Calculated properties

K₃Al₄(PO₄)₂F₉ (P2₁/m, no. 11) by r²SCAN -> hole mass along the b-axis 12 m_0